alpha-Ga2O3, substitutional Nb on the Ga site, 1 out of 16 | hybrid DFT (HSE06) | theoretical widest DOS gap near the Fermi level EF: 4.047 eV | theoretical HOMO-LUMO gap: 0.528 eV | net spin magnetic moment per cell: 2 Bohr magnetons | maximum local spin moment: 1.520 Bohr magnetons; vs measured: undoped Ga2O3 (α, corundum, R-3c): band gap 5.1 eV
AlIn3P3Sb in Pm, #6, substitutional Bi on the Sb site, 1 out of 4 | hybrid DFT (HSE06) | theoretical widest DOS gap near the Fermi level EF: 0.410 eV | theoretical HOMO-LUMO gap: 0.410 eV
Gd2O7Ti2 in Fd-3m, #227, substitutional Zr on the Gd site, 1 out of 8 | hybrid DFT (HSE06) | theoretical widest DOS gap near the Fermi level EF: 4.055 eV | theoretical HOMO-LUMO gap: 0.193 eV | net spin magnetic moment per cell: 48 Bohr magnetons | maximum local spin moment: 6.923 Bohr magnetons; vs measured: undoped Gd2O7Ti2 (cubic pyrochlore, Fd-3m): band gap 3.5 eV
alpha-quartz O2Si in P3_221, #154, substitutional Na on the Si site, 16.7% Na doping | TM (remark: doubtful: the cell's symmetry or starting geometry may have kept it from a lower structure) | theoretical widest DOS gap near the Fermi level EF: 3.729 eV | theoretical HOMO-LUMO gap: 0.000 eV; vs measured: undoped O2Si (quartz, P3121): band gap 9.0 eV (approximate)
BaF6Pb in R-3m, #166 | hybrid DFT (HSE06) | theoretical widest DOS gap near the Fermi level EF: 5.526 eV | theoretical HOMO-LUMO gap: 5.526 eV
CaGeO8P2 in C2/c, #15, neutral Ca monovacancy, 48-site supercell | LC-ωPBE | theoretical widest DOS gap near the Fermi level EF: 6.308 eV | theoretical HOMO-LUMO gap: 5.517 eV | net spin magnetic moment per cell: 2 Bohr magnetons | maximum local spin moment: 0.600 Bohr magnetons
Ga5In3S2Se6 in P3m1, #156, neutral Ga monovacancy (site 5 of 5), 48-site supercell | HSE06+D3(BJ) | theoretical widest DOS gap near the Fermi level EF: 0.463 eV | theoretical HOMO-LUMO gap: 0.000 eV
B2C2Mg in Pnnm, #58 | LC-ωPBE | theoretical widest DOS gap near the Fermi level EF: 6.965 eV | theoretical HOMO-LUMO gap: 6.965 eV
H4Li3Rh in Cmcm, #63, substitutional Ni on the Rh site, 1 out of 8 | DFT (LDA) | theoretical widest DOS gap near the Fermi level EF: 0.271 eV | theoretical HOMO-LUMO gap: 0.000 eV
Sr6ZrO8 in Fm-3m, P substituting for O (6-fold site), 12.5% P | SCAN | theoretical widest DOS gap near the Fermi level EF: 2.916 eV | theoretical HOMO-LUMO gap: 0.000 eV
CdS3SeZn3 in Pmm2, #25, neutral Zn monovacancy (site 3 of 3), 32-site supercell | hybrid DFT (HSE06) | theoretical widest DOS gap near the Fermi level EF: 2.311 eV | theoretical HOMO-LUMO gap: 0.000 eV | net spin magnetic moment per cell: 2 Bohr magnetons | maximum local spin moment: 0.251 Bohr magnetons
Li2HgBr4 in P-42m, neutral Li vacancy, 28-atom cell | DFT (r2SCAN) | theoretical widest DOS gap near the Fermi level EF: 2.443 eV | theoretical HOMO-LUMO gap: 0.000 eV
Cd6MgTe7 in Imm2, #44, neutral Mg interstitial, 28-site supercell | DFT (r2SCAN) | theoretical widest DOS gap near the Fermi level EF: 0.654 eV | theoretical HOMO-LUMO gap: 0.654 eV
Ag2AlGaO4 in I-4, #82, substitutional Zn on the Ga site, 1 out of 4 | DFT (r2SCAN) | theoretical widest DOS gap near the Fermi level EF: 0.799 eV | theoretical HOMO-LUMO gap: 0.000 eV
OsSbTe in P21/c, neutral Os vacancy, 36-atom cell | hybrid DFT (HSE06) | theoretical widest DOS gap near the Fermi level EF: 0.398 eV | theoretical HOMO-LUMO gap: 0.000 eV
Fr2H4Mg in I4/mmm, #139, neutral H interstitial, 35-site supercell | r2SCAN+D3(BJ)-ATM | theoretical widest DOS gap near the Fermi level EF: 2.492 eV | theoretical HOMO-LUMO gap: 0.853 eV
Te3Y2 in Fddd, #70, substitutional Sc on the Y site (site 1 of 2), 1 out of 16 | GW (G0W0 from PBEsol) | theoretical widest DOS gap near the Fermi level EF: 1.170 eV | theoretical HOMO-LUMO gap: 1.170 eV
Mg2S3SeZn2 in R3m, #160, substitutional Cu on the Zn site (next to 4 S), 1 out of 8 | r2SCAN+D4 | theoretical widest DOS gap near the Fermi level EF: 2.360 eV | theoretical HOMO-LUMO gap: 0.000 eV
Mo2S2SeTe, 2D sheet | mTASK | theoretical widest DOS gap near the Fermi level EF: 1.598 eV | theoretical HOMO-LUMO gap: 1.598 eV
fergusonite LuNbO4 in C2/c | r2SCAN+D3(BJ)-ATM | theoretical widest DOS gap near the Fermi level EF: 4.085 eV | theoretical HOMO-LUMO gap: 4.085 eV
Cs2S4U in I4/mmm, #139, substitutional vanadium on the U site, 1 out of 5 | hybrid DFT (HSE06) (remark: doubtful) | theoretical widest DOS gap near the Fermi level EF: 0.918 eV | theoretical HOMO-LUMO gap: 0.918 eV
Cd8Se5Te3 in Pm, neutral Te-on-Se antisite (site 2 of 5), 32-atom cell | r2SCAN+SOC | theoretical widest DOS gap near the Fermi level EF: 0.708 eV | theoretical HOMO-LUMO gap: 0.708 eV
O8P2SnSr in C2/m, #12, substitutional Ti on the P site, 1 out of 6 | hybrid DFT (HSE06) | theoretical widest DOS gap near the Fermi level EF: 3.354 eV | theoretical HOMO-LUMO gap: 2.501 eV | net spin magnetic moment per cell: 1 Bohr magnetons | maximum local spin moment: 0.815 Bohr magnetons; vs measured: undoped O8P2SnSr (phase not stated): optical gap 3.76 eV (UV absorption edge, UV-Vis absorption)
LaP2S7Tl2 in C2/m, #12, neutral Cu in an interstitial position, 24-site supercell | hybrid DFT (HSE06) | theoretical widest DOS gap near the Fermi level EF: 2.530 eV | theoretical HOMO-LUMO gap: 0.000 eV